Computed values

compound & space group & method & remark & highest-frequency Γ mode without LO–TO splitting [cm-1] \\
\hline
ZnInNO & Pmc21 & GGA-PBEsol & without LO-TO splitting & 595 \\